Computed values

[r²SCAN] CsK3Pd2Cl8 (Fmmm) (remark: doubtful: it includes the strain energy of another functional's geometry): E_mix (ref. Cs2PdCl4 and K2PdCl4, both P4/mmm) = 7.816 meV atom⁻¹